The substitutional W-P pair (both on Cu sites) in cubic Cu (Fm-3m) (2.44 Å pair in a 108-site cell, parent sites 2.53 Å apart, 4 host atoms common to both first shells) was studied in r2SCAN, where its relaxation volume difference ΔΩ_rel (pair minus sum of isolated defects) equals 0.1 Å3, its max. displacement of a matrix atom equals 0.12 Å, its net Bader charge of tungsten equals 0.61 e, its shortest tungsten-copper distance equals 2.58 Å, its displacement of W from the ideal lattice site equals 0.12 Å and its net Bader charge of phosphorus equals -0.59 e.

Within RPBE//r2SCAN+rVV10, initially bare Ir(111), after adsorbing 5.2 Br per nm² (0.76 nm² cell) (remark: r2SCAN+rVV10 missed its lab check on level shifts) is found to have a vacuum level relative to the Fermi level of 4.28 eV and a shift in work function (ΔΦ) caused by the surface modification of -1.08 eV.

Within optB88-vdW//rev-vdW-DF2, the formation of cyclo[C(CH3)(SiH2)CHCHCHCH]* and H* from cyclo[C(CH3)(SiH3)CHCHCHCH]* on the Si termination of PtSi(011) (lattice constants b < a < c) (remark: the same calculation in rev-vdW-DF2 missed its lab check; the barrier may be too low, as DFT didn't follow the whole path) is found to have an activation energy from the adsorbed reactant of 0.37 eV and a transition-state energy relative to the gas-phase reactant of -1.43 eV.

Within ωB97M-V//ωB97X-D3(BJ), the formation of the MoH⁺/O⁻ ion pair in electron collisions with free Mo(O)H molecules (remark: not checked against measurements; unsure, as CCSD(T) disagrees) is found to have a thermochemical threshold E_th(0 K) of 11.81 eV.